| Formula | Symmetry | Method | Imaginary part of the dielectric constant due to interband transitions at 3 eV | Imaginary part of the dielectric constant due to interband transitions at 5 eV |
|---|---|---|---|---|
| YSc4Ag5 | P4/mmm | r²SCAN | 7.5 | 5.8 |